First-principles data

cubic IrSi in No. 198, Mn-on-Ir substitution, 1 in 16 / PBEsol / unit-cell parameter a: 4.715 Å / average distance from the dopant site to its 13 nearest neighbors: 2.671 Å / relative change in volume per atom: -0.900 %